Calculated properties

When an In atom (bonded to 5 O; to 6 O without the defect; 2.95 Å from the defect) at interstitial H (charge -1; as a hydroxyl; nearest metals In at 2.5 Å, In at 2.6 Å, In at 2.7 Å, In at 2.9 Å and In at 3.0 Å) in In2O3 with an amorphous structure is calculated with LAK on r2SCAN geometries (remark: such values missed their lab check, which had only other elements; a learned potential made the glass; it may ionize in a larger cell; metals trap two of the electrons, and in HSE06 such forms are almost never as stable as charge +1), the QCC C_Q for In-115 is 124 MHz.
When an In atom (bonded to 6 O at 2.03 to 2.52 Å) in a-InGaO (In:Ga = 1:2) (pristine structure from quench run 7) is calculated with HSE06 on r2SCAN geometries (remark: such values missed their lab check, which had only other elements; a learned potential made the glass), the QCC C_Q for In-115 is -317 MHz.
We ran r²SCAN on an In atom (neighbours O at 2.06, 2.07, 2.09 and 2.09 Å; H at 1.86 Å; nearest metal Ga at 3.21 Å; 1.86 Å from the defect) at interstitial H (charge -1; as H on metal; nearest metals In at 1.9 Å, In at 2.0 Å, Ga at 2.7 Å, In at 3.1 Å and Zn at 3.2 Å) in In-Ga-Zn oxide (amorphous, 2:3:1 metal atomic ratio) (remark: such values missed their lab check, which had only other elements; a learned potential made the glass; usually not the lowest form at this charge; includes a lasting rearrangement of the glass) and found that its QCC C_Q for In-115 is 250 MHz and its EFG asymmetry parameter η is 0.55.
We ran r²SCAN on an In atom (bonded to 5 O; 2.71 Å from the defect) at interstitial H (charge +1; as a hydroxyl; nearest metals Zn at 2.3 Å, In at 2.5 Å, In at 2.5 Å, In at 2.7 Å and In at 2.8 Å) in amorphous In-Zn oxide (In:Zn = 1:3) (remark: such values missed their lab check, which had only other elements; a learned potential made the glass) and found that its QCC C_Q for In-115 is -190 MHz and its EFG asymmetry parameter η is 0.66.
When an In atom (bonded to 5 O; 2.68 Å from the defect) at interstitial H (charge -1; as H on metal; nearest metals Zn at 1.7 Å, In at 1.9 Å, In at 2.7 Å, In at 3.3 Å and Ga at 3.3 Å) in amorphous In-Ga-Zn oxide (In:Ga:Zn = 5:1:3) is calculated with r²SCAN (remark: such values missed their lab check, which had only other elements; a learned potential made the glass; usually not the lowest form at this charge), the QCC C_Q for In-115 is 266 MHz and the EFG asymmetry parameter η is 0.59.
We ran HSE06 on r2SCAN geometries on an In atom (bonded to 5 O; 3.74 Å from the defect) at an O vacancy with one H 2.3 Å away (charge +1; as H on metal; the missing O was bonded to 1 In, 1 Ga and 1 Zn; the metals nearest to the vacant site are In at 2.1 Å, Zn at 2.4 Å, Ga at 3.3 Å, In at 3.5 Å and Zn at 3.7 Å) in underdense amorphous InGaZnO4 of density 5.24 g/cm³ (remark: such values missed their lab check, which had only other elements; a learned potential made the glass; includes a lasting rearrangement of the glass) and found that its QCC C_Q for In-115 is 269 MHz.
When an In atom (bonded to 5 O; 3.69 Å from the defect) at an O vacancy (charge +2; the missing O was bonded to 3 Zn; nearest metals Zn at 2.1 Å, Zn at 2.2 Å, Zn at 2.8 Å, Zn at 2.8 Å and Zn at 3.2 Å) in a-InZnO (In:Zn = 1:2) is calculated with HSE06 on r2SCAN geometries (remark: such values missed their lab check, which had only other elements; a learned potential made the glass), the QCC C_Q for In-115 is 308 MHz.
We ran LAK on r2SCAN geometries on an In atom (bonded to 6 O; to 5 O without the defect; 3.58 Å from the defect) at an O vacancy (charge +2; the missing O was bonded to 2 In and 1 Ga; nearest metals Ga at 1.9 Å, In at 2.5 Å, In at 2.8 Å, In at 3.2 Å and In at 3.6 Å) in a-InGaO (In:Ga = 2:1) (remark: such values missed their lab check, which had only other elements; a learned potential made the glass; includes a lasting rearrangement of the glass) and found that its QCC C_Q for In-115 is -94 MHz.
We ran HSE06 on r2SCAN geometries on an In atom (bonded to 5 O; 3.75 Å from the defect) at an O vacancy (charge 0; the missing O was bonded to 2 In and 2 Ga; nearest metals Ga at 1.3 Å, In at 1.9 Å, In at 2.2 Å, Ga at 2.6 Å and Ga at 3.6 Å) in a-InGaO (In:Ga = 1:1) (remark: such values missed their lab check, which had only other elements; a learned potential made the glass) and found that its QCC C_Q for In-115 is 381 MHz.
When an In atom (bonded to 6 O at 2.08 to 2.40 Å) in amorphous In-Ga-Zn oxide (In:Ga:Zn = 3:2:1) (defect-free, quenched sample 7) is calculated with HSE06 on r2SCAN geometries (remark: such values missed their lab check, which had only other elements; a learned potential made the glass), the QCC C_Q for In-115 is -245 MHz.
When an In atom (neighbours O at 2.06, 2.06, 2.17 and 2.17 Å; H at 1.87 Å; nearest metal Zn at 3.07 Å; 1.87 Å from the defect) at interstitial H (charge -1; as H on metal; nearest metals In at 1.9 Å, In at 2.0 Å, In at 2.8 Å, Zn at 3.0 Å and In at 3.2 Å) in a-InZnO (In:Zn = 5:1) is calculated with LAK on r2SCAN geometries (remark: such values missed their lab check, which had only other elements; a learned potential made the glass; usually not the lowest form at this charge; includes a lasting rearrangement of the glass), the QCC C_Q for In-115 is 337 MHz and the EFG asymmetry parameter η is 0.48.
We ran HSE06 on r2SCAN geometries on an In atom (bonded to 6 O at 2.09 to 2.31 Å) in a-InGaO (In:Ga = 3:1) (pristine structure from quench run 6) (remark: such values missed their lab check, which had only other elements; a learned potential made the glass) and found that its QCC C_Q for In-115 is 227 MHz.
When an In atom (bonded to 4 O; to 5 O without the defect; 2.22 Å from the defect) at an O vacancy (charge 0; the missing O was bonded to 2 In and 1 Ga; nearest metals Ga at 1.5 Å, In at 1.7 Å, In at 2.2 Å, Ga at 3.3 Å and Ga at 3.5 Å) in In-Ga-Zn oxide (amorphous, 1:1:2 metal atomic ratio) is calculated with HSE06 on r2SCAN geometries (remark: such values missed their lab check, which had only other elements; a learned potential made the glass), the QCC C_Q for In-115 is 263 MHz.
We ran r²SCAN on an In atom (bonded to 6 O; 3.75 Å from the defect) at an O vacancy holding one H (charge +1; as H on metal; the missing O was bonded to 2 Ga and 1 Zn; nearest metals Ga at 1.8 Å, Zn at 1.9 Å, Ga at 2.8 Å, Ga at 3.2 Å and In at 3.5 Å) in In-Ga-Zn oxide (amorphous, 10:1:1 metal atomic ratio) (remark: such values missed their lab check, which had only other elements; a learned potential made the glass; the sign means little, as η is near 1) and found that its QCC C_Q for In-115 is -99 MHz and its EFG asymmetry parameter η is 0.96.
When an In atom (bonded to 6 O at 2.16 to 2.25 Å) in a-InGaO (In:Ga = 1:5) (pristine structure from quench run 4) is calculated with HSE06 on r2SCAN geometries (remark: such values missed their lab check, which had only other elements; a learned potential made the glass), the QCC C_Q for In-115 is -127 MHz.
When an In atom (bonded to 6 O; 3.81 Å from the defect) at an O vacancy with one H 4.6 Å away (charge -1; as H on metal; the missing O was bonded to 3 In and 1 Zn; the metals nearest to the vacant site are In at 1.7 Å, In at 2.3 Å, In at 2.5 Å, In at 2.5 Å and Zn at 3.5 Å) in a-InZnO (In:Zn = 1:1) is calculated with LAK on r2SCAN geometries (remark: such values missed their lab check, which had only other elements; a learned potential made the glass; it may ionize in a larger cell; metals trap two of the electrons, and in HSE06 such forms are almost never as stable as charge +1), the QCC C_Q for In-115 is 228 MHz.
We ran HSE06 on r2SCAN geometries on an In atom (with a share of the trapped electrons; neighbours O at 2.10, 2.17, 2.24 and 2.29 Å; nearest metal In at 2.92 Å; 1.67 Å from the defect) at an O vacancy with one H 4.1 Å away (charge -1; as H on metal; the missing O was bonded to 3 In and 1 Ga; the metals nearest to the vacant site are In at 1.6 Å, In at 1.7 Å, In at 2.5 Å, In at 3.3 Å and In at 3.4 Å) in amorphous In-Ga-Zn oxide (In:Ga:Zn = 4:1:1) (remark: such values missed their lab check, which had only other elements; a learned potential made the glass; it may ionize in a larger cell; metals trap two of the electrons, and in HSE06 such forms are almost never as stable as charge +1; the sign means little, as η is near 1) and found that its QCC C_Q for In-115 is 263 MHz and its EFG asymmetry parameter η is 0.98.
When an In atom (bonded to 5 O; 2.97 Å from the defect) at interstitial H (charge -1; as H on metal; nearest metals Zn at 1.7 Å, In at 2.1 Å, In at 2.2 Å, In at 3.0 Å and In at 3.0 Å) in amorphous In-Zn oxide (In:Zn = 2:1) is calculated with HSE06 on r2SCAN geometries (remark: such values missed their lab check, which had only other elements; a learned potential made the glass; usually not the lowest form at this charge; the sign means little, as η is near 1), the QCC C_Q for In-115 is -162 MHz.
When an In atom (bonded to 6 O; 3.88 Å from the defect) at an O vacancy holding one H (charge -1; as H on metal; the missing O was bonded to 3 Ga; nearest metals Ga at 1.7 Å, Ga at 1.7 Å, Ga at 1.7 Å, Ga at 3.5 Å and Ga at 3.7 Å) in In-Ga-Zn oxide (amorphous, 1:4:1 metal atomic ratio) is calculated with LAK on r2SCAN geometries (remark: such values missed their lab check, which had only other elements; a learned potential made the glass; metals trap two of the electrons, and in HSE06 such forms are almost never as stable as charge +1), the QCC C_Q for In-115 is 129 MHz.
We ran LAK on r2SCAN geometries on an In atom (bonded to 5 O; 3.74 Å from the defect) at an O vacancy with one H 3.9 Å away (charge -1; as H on metal; the missing O was bonded to 2 In and 1 Zn; the metals nearest to the vacant site are Ga at 1.1 Å, Zn at 1.8 Å, Zn at 2.0 Å, In at 3.3 Å and Zn at 3.4 Å) in In-Ga-Zn oxide (amorphous, 3:1:1 metal atomic ratio) (remark: such values missed their lab check, which had only other elements; a learned potential made the glass; it may ionize in a larger cell; metals trap two of the electrons, and in HSE06 such forms are almost never as stable as charge +1) and found that its QCC C_Q for In-115 is 301 MHz.
When an In atom (bonded to 6 O at 2.14 to 2.33 Å) in In-Ga-Zn oxide (amorphous, 2:1:1 metal atomic ratio) (pristine structure from quench run 8) is calculated with r²SCAN (remark: such values missed their lab check, which had only other elements; a learned potential made the glass), the QCC C_Q for In-115 is 211 MHz and the EFG asymmetry parameter η is 0.60.
We ran LAK on r2SCAN geometries on an In atom (bonded to 4 O; 3.95 Å from the defect) at an O vacancy (charge +2; the missing O was bonded to 3 In and 1 Ga; nearest metals In at 2.2 Å, In at 2.3 Å, In at 2.5 Å, Ga at 2.6 Å and Ga at 3.1 Å) in amorphous In-Ga-Zn oxide (In:Ga:Zn = 2:1:3) (remark: such values missed their lab check, which had only other elements; a learned potential made the glass) and found that its QCC C_Q for In-115 is 269 MHz.
When an In atom (bonded to 6 O; 2.90 Å from the defect) at interstitial H (charge +1; as a hydroxyl; nearest metals Ga at 2.6 Å, In at 2.7 Å, In at 2.8 Å, In at 2.9 Å and Zn at 3.3 Å) in In-Ga-Zn oxide (amorphous, 5:1:6 metal atomic ratio) is calculated with r²SCAN (remark: such values missed their lab check, which had only other elements; a learned potential made the glass), the QCC C_Q for In-115 is -300 MHz and the EFG asymmetry parameter η is 0.18.
We ran LAK on r2SCAN geometries on an In atom (bonded to 6 O; 3.05 Å from the defect) at an O vacancy (charge +2; the missing O was bonded to 4 Zn; nearest metals Zn at 1.7 Å, Zn at 2.4 Å, Zn at 2.7 Å, Zn at 2.9 Å and In at 3.1 Å) in a-InZnO (In:Zn = 1:5) (remark: such values missed their lab check, which had only other elements; a learned potential made the glass; includes a lasting rearrangement of the glass) and found that its QCC C_Q for In-115 is 117 MHz.